First-principles data

r2SCAN+rVV10 gives a free-standing (001) film of 6 cation layers cut from polar orthorhombic (Pca21) ZrO2 (polar axis c, with 2 H2O taken up on each face and 1 × (H⁺ taken off on the positive face and H⁺ added on the negative face) per 27 Å² cell) (remark: not checked against measurements) a mean length of the bonds from OH to its 2 coordinating metal ions at the negative polar termination of 2.20 angstrom, a mean atoms-in-molecules (AIM) charge of OH shared by 2 cations on the negatively poled face of -0.69 e, a mean bond distance of H2O with 1 neighboring cation at the surface with negative polarization charge of 2.28 angstrom and an average net Bader charge of 1-fold cation-coordinated H2O at the negative polar surface of -0.02 e.
r2SCAN+rVV10 predicts that a free-standing (101) film of 5 cation layers cut from tetragonal (P42/nmc) Hf0.5Zr0.5O2 (indexed on a 3.6 × 3.6 × 5.2 Å cell, Hf and Zr in alternate planes, with 3 H2O taken up on each face per 45 Å² cell) (remark: not checked against measurements; it may have no barrier to the lower form; sensitive to the arrangement of H; only metastable) has a mean bond length of OH with 2 nearest-neighbour cations at the face of higher vacuum energy of 2.22 angstrom, a mean QTAIM charge of OH bonded to 2 cations at the surface with the higher vacuum energy level of -0.71 e, a mean bond length of OH with 3 nearest-neighbour cations at the face of higher vacuum energy of 2.33 angstrom, a mean QTAIM charge of OH bonded to 3 cations at the surface with the higher vacuum energy level of -0.71 e, a ⟨d(H2O–cation)⟩ for H2O bound to 1 cation (higher-vacuum-level surface) of 2.34 angstrom and an average Bader charge q(H2O) at sites with 1 nearest-neighbour cation on the face of higher vacuum level of 0.00 e.
r2SCAN+rVV10 gives a free-standing (101) film of 5 cation layers cut from tetragonal (P42/nmc) HfO2 (indexed on a 3.6 × 3.6 × 5.2 Å cell, with 3 H2O taken up on each face per 45 Å² cell) (remark: not checked against measurements; it may have no barrier to the lower form; only metastable) a ⟨M–OH⟩ bond length for surface OH shared by 2 metal centers of 2.20 angstrom, an average q_Bader of surface OH bound to 2 cations of -0.70 e, a ⟨M–OH⟩ bond length for surface OH shared by 3 metal centers of 2.32 angstrom, an average q_Bader of surface OH bound to 3 cations of -0.70 e, an average bond length of surface H2O bonded to 1 metal atom of 2.34 angstrom and an average Bader charge of surface H2O bonded to 1 cation of 0.00 e.
r2SCAN+rVV10 predicts that a free-standing GeO2(101) thin film (rutile, P42/mnm, 6 cation layers) (2×1 lateral supercell (A = 46 Å²), top and bottom surfaces each carrying 1 H2O) (remark: not checked against measurements) has a ⟨M–OH⟩ bond length for surface OH shared by 2 metal centers of 1.93 angstrom and an average q_Bader of surface OH bound to 2 cations of -0.60 e.
r2SCAN+rVV10 predicts that a free-standing TiO2(101) thin film (rutile, P42/mnm, 6 cation layers) (2×1 lateral supercell (A = 50 Å²), top and bottom surfaces each carrying 1 H2O) (remark: not checked against measurements) has a ⟨M–OH⟩ bond length for surface OH shared by 2 metal centers of 2.01 angstrom and an average q_Bader of surface OH bound to 2 cations of -0.62 e.
r2SCAN+rVV10 gives a free-standing α-Al2O3(11-20) slab (corundum, R-3c) with 6 cation layers (orientation given for a 4.8 × 4.8 × 13.0 Å bulk cell, each surface carrying 4 adsorbed H2O per 36 Å²) (remark: not checked against measurements; some molecules are loosely bound and turn easily; sensitive to the arrangement of H) a mean bond length of OH with 2 nearest-neighbour cations at the face of higher vacuum energy of 1.88 angstrom, a mean QTAIM charge of OH bonded to 2 cations at the surface with the higher vacuum energy level of -0.85 e, a mean bond length of OH with 3 nearest-neighbour cations at the face of higher vacuum energy of 1.95 angstrom, a mean QTAIM charge of OH bonded to 3 cations at the surface with the higher vacuum energy level of -0.88 e, a mean Bader charge of H2O bound to no cations (at the face with the higher vacuum level) of 0.00 e and a ⟨d(H2O–cation)⟩ for H2O bound to 1 cation (higher-vacuum-level surface) of 1.93 angstrom.
r2SCAN+rVV10 predicts that a free-standing (010) film of 10 cation layers cut from β (C2/m) Ga2O3 (indexed on a 12.2 × 3.0 × 5.8 Å cell, with 3 HCl taken up on each face per 69 Å² cell) (remark: not checked against measurements; sensitive to the arrangement of H) has a mean bond length of OH with 2 nearest-neighbour cations at the face of higher vacuum energy of 1.92 angstrom and a mean QTAIM charge of OH bonded to 2 cations at the surface with the higher vacuum energy level of -0.62 e.